Compound	Case	Theory	Effective coordination number of Ga	Mean bond length of Ga [Å]	Effective coordination number of Si	Mean bond length of Si [Å]	Effective coordination number of Sr	Mean bond length of Sr [Å]
zinc-blende-type GaN alloyed with Sr and Si at cation fractions of 4.17% and 4.17%, respectively	zero external stress, random alloy modelled by one Ga44Sr2Si2N48 SQS	r2SCAN+rVV10	4.0	1.948	4.0	1.779	4.0	2.324